aqueous-phase [As(OH)₃], S = 0 state in trigonal-pyramidal geometry by B3LYP-D4/C-PCM with 12 explicit outer waters (remark: a structure keeps a stray imaginary mode) -> As–O(H) bond length (avg.) 1.814 Å, mean count of donated hydrogen bonds to outer-sphere water 3, average number of H-bonds accepted from outer-shell waters 3.7